We ran PBEsol on HSE06 geometries on P on Si's site next to a vacancy of Si in 4H-SiC (space group P63mc) (4H polytype, charge -1, spin 1, on the hexagonal site of Si and the quasi-cubic site of Si, about Cs symmetry, nucleus: Si with 4 C at 1.83 to 1.92 Å, 1.83 Å from the atom with the most spin, mean of 2 alike) (remark: the isotropic part lacks core polarization) and found that its isotropic part of the ²⁹Si hyperfine tensor is 8.88 MHz and its ²⁹Si dipolar hyperfine coupling T (A∥ = a_iso + 2T) is -0.73 MHz.
When an interstitial N atom paired with a substitutional As impurity in Si (charge +1, spin 1/2, about C1 symmetry, nucleus: Si with 1 N at 1.74 Å and 3 Si at 2.29 to 2.63 Å, with the most spin) is calculated with r2SCAN on HSE06 geometries (remark: this charge is never the stable one; the isotropic part lacks core polarization), the isotropic part of the ²⁹Si hyperfine tensor is -201 MHz and the ²⁹Si dipolar hyperfine coupling T (A∥ = a_iso + 2T) is -48.4 MHz.